monoclinic Rb2Li2ThTe4 in C2/m, monoclinic / r2SCAN+rVV10 / density-of-states mass of conduction electrons: 1.8 m_0 / conduction-band effective DOS at room temperature: 6.2e+19 per cm³ / energy distance from the lowest conduction band to the next: 0.85 eV / hole effective mass m_p*: 1.2 m_0 / density of states effective mass of holes: 2.5 m_0 / VB effective density of states at room temperature: 9.9e+19 per cm³
monoclinic LaAcTh2Sb4 in P2/m, monoclinic / r2SCAN+rVV10 / ρλ product along the least favorable axis: 23.7 ×10⁻¹⁶ Ω m²
orthorhombic GdPd2Ga in Pnma, orthorhombic / DFT (r2SCAN) / net magnetization: 1.8 μB/atom
triclinic C18H11IN2O in P-1, triclinic / r2SCAN+rVV10 / average C Bader charge: 0.15 e / average H Bader charge: 0.08 e / average O Bader charge: -1.19 e / average N Bader charge: -1.28 e / average I Bader charge: 0.14 e